When HoAgTe2 (P-421m) is calculated with HSE06, the ρ is 7.44 g/cm^3 and the energy relative to competing phases is -7 meV/atom. Measurements on HoAgTe2 (tetragonal, AgGdTe2 type) find a density of 7.6 g/cm³ (X-ray).

We ran r²SCAN on Sr2MgWO6 (I4/m) and found that its ρ is 6.44 g/cm^3, its energy relative to competing phases is -55 meV/atom and its crystal binding energy relative to isolated atoms is 6.05 eV/atom.

When HgGa4As4S (R3m) is calculated with r²SCAN+rVV10, the ρ is 5.85 g/cm^3, the energy relative to competing phases is 16 meV/atom and the crystal binding energy relative to isolated atoms is 3.22 eV/atom.

When Tb3ThN4 (Cmmm) is calculated with r²SCAN, the ρ is 10.20 g/cm^3, the energy relative to competing phases is 9 meV/atom and the DOS at the Fermi level is 0.17 per eV per atom.